LuFe4Al8 (I4/mmm) was studied in r²SCAN, where its bulk modulus B equals 122 GPa, its elastic shear modulus equals 90 GPa and its E equals 217 GPa.